DFT results

Task: estimate the ωB97X-D3(BJ) result for the gas-phase reaction MoO2Br2 + Si(CH3)(OSiH3)3 → MoO(OSi(OSiH3)3)(CH3)Br2 (second reactant: a molecular model of a methyl; surface modeled: a low-k organosilicate).
Answer: Hirshfeld (stockholder) charge of molybdenum in the product 0.84 e and Hirshfeld atomic charge of the silicon at the reaction centre in the product 0.59 e

Task: estimate the ωB97X-D3(BJ) result for the formation of MoO(OH)Cl₂I from MoO₂Cl₂ and HI via gas-phase addition.
Answer: Hirshfeld (stockholder) charge of molybdenum in the product 0.82 e

Task: estimate the ωB97X-D3(BJ) result for the gas-phase addition MoO2I2 + SiH4 → MoH(O)(SiH3O)I2.
Answer: Hirshfeld (stockholder) charge of molybdenum in the product 0.71 e and Hirshfeld (stockholder) charge of silicon in the product 0.38 e

Q: What does ωB97X-D3(BJ) give for the gas-phase reaction MoO2Br2 + SiH3NHSiH3 → MoO(N(SiH3)2)(OH)Br2 (second reactant: a molecular model of an imide bridge; surface modeled: silicon nitride)?
A: The Hirshfeld (stockholder) charge of molybdenum in the product is 0.85 e.

Q: What does ωB97X-D3(BJ) give for vapor-phase SiCl₂ insertion into a bond of MoO₂F₂ producing MoO₂(SiCl₂F)F (remark: a species has a lower, rearranged form)?
A: The Hirshfeld (stockholder) charge of molybdenum in the product is 0.88 e and the Hirshfeld (stockholder) charge of silicon in the product is 0.29 e.

Q: What does ωB97X-D3(BJ) give for the gas-phase reaction MoO2Br2 + cyclo[OSiH2OSiH2OSiH2] → MoO2(OSiH2OSiH2OSiH2Br)Br (second reactant: a molecular model of a siloxane ring of three Si; surface modeled: silica)?
A: The Hirshfeld (stockholder) charge of molybdenum in the product is 0.91 e and the Hirshfeld atomic charge of the silicon at the reaction centre in the product is 0.41 e.

Q: What does ωB97X-D3(BJ) give for the gas-phase oxidative addition MoCl4 + H2O → MoH(OH)Cl4?
A: The Hirshfeld (stockholder) charge of molybdenum in the product is 0.71 e.

Q: What does ωB97X-D3(BJ) give for the gas-phase oxidative addition Mo(CH2CHCH2)Cp(CO) + H2O → MoH(CH2CHCH2)Cp(OH)(CO)?
A: The Hirshfeld (stockholder) charge of molybdenum in the product is 0.47 e.

Task: estimate the ωB97X-D3(BJ) result for the gas-phase reaction MoOF4 + B(OH)(OSiH3)2 → Mo(OB(OSiH3)2)(OH)F4 (second reactant: a molecular model of boron's hydroxyl; surface modeled: silica).
Answer: Hirshfeld (stockholder) charge of molybdenum in the product 1.11 e

Q: What does ωB97X-D3(BJ) give for the formation of MoO(OH)ClF₂ from MoO₂F₂ and HCl via gas-phase addition?
A: The Hirshfeld (stockholder) charge of molybdenum in the product is 1.02 e.

Q: What does ωB97X-D3(BJ) give for the gas-phase reaction MoOF4 + Si(NH2)4 → Mo(OSi(NH2)3)(NH2)F4 (second reactant: a molecular model of an amino group; surface modeled: silicon nitride)?
A: The Hirshfeld (stockholder) charge of molybdenum in the product is 1.03 e and the Hirshfeld (stockholder) charge of silicon in the product is 0.53 e.

Task: estimate the ωB97X-D3(BJ) result for the formation of Mo(OH)Cl₅ from MoOCl₄ and HCl via gas-phase addition.
Answer: Hirshfeld (stockholder) charge of molybdenum in the product 0.78 e

Task: estimate the ωB97X-D3(BJ) result for the gas-phase reaction MoO2Cl2 + C6H5OH → MoO(OC6H5)(OH)Cl2 (second reactant: a molecular model of a phenolic hydroxyl; surface modeled: an oxidised carbon mask, or a resist).
Answer: Hirshfeld (stockholder) charge of molybdenum in the product 0.90 e

Q: What does ωB97X-D3(BJ) give for the gas-phase reaction MoO2Br2 + Si(OH)2(OSiH3)2 → MoO(OSi(OH)(OSiH3)2)(OH)Br2 (second reactant: a molecular model of a geminal silanol; surface modeled: silica)?
A: The Hirshfeld (stockholder) charge of molybdenum in the product is 0.89 e.

Q: What does ωB97X-D3(BJ) give for the gas-phase reaction MoOF4 + C6H5OH → Mo(OC6H5)(OH)F4 (second reactant: a molecular model of a phenolic hydroxyl; surface modeled: an oxidised carbon mask, or a resist)?
A: The Hirshfeld (stockholder) charge of molybdenum in the product is 1.06 e.

Task: estimate the ωB97X-D3(BJ) result for the gas-phase reaction MoOCl4 + Si(NH2)(OSiH3)3 → Mo(OSi(OSiH3)3)(NH2)Cl4 (second reactant: a molecular model of an amino group on oxide; surface modeled: silicon oxynitride).
Answer: Hirshfeld (stockholder) charge of molybdenum in the product 0.81 e and Hirshfeld atomic charge of the silicon at the reaction centre in the product 0.62 e

Q: What does ωB97X-D3(BJ) give for vapor-phase SiCl₂ insertion into a bond of MoF₅ producing Mo(SiCl₂F)F₄?
A: The Hirshfeld (stockholder) charge of molybdenum in the product is 0.84 e and the Hirshfeld (stockholder) charge of silicon in the product is 0.31 e.